Within DFT (r2SCAN), intermetallic SrCuPb (P6₃/mmc) (element: Cu) is found to have an average Cu 2p3/2 screening shift of 0.25 eV.